Computed values

LaCu3 (R-3m) by HSE06 -> cell volume per atom 19.2 Å³/atom
LiBa4CuC2O10 (I-42m) by r2SCAN -> E_form -2.33 eV per atom
MgLaAl2 (P4/mmm) by HSE06 -> E_form -0.31 eV per atom
ZnCd2 (Fm-3m) by r2SCAN -> resistivity ρ at 300 K 5.9 μΩ·cm
K2GaInO4 (P2/m) by LDA (remark: doubtful: it includes the strain energy of another functional's geometry) -> E_form -1.98 eV per atom
Hf2TiCN (R3m) by optB86b-vdW -> average DOS within approximately ±0.2 eV of the Fermi level 0.679 states/eV per atom
1T-HfTe2 by rVV10 -> cell volume per atom 31.3 Å³/atom
VHf2NbC4 (Cmmm) by optPBE-vdW -> average DOS within approximately ±0.2 eV of the Fermi level 0.416 states/eV per atom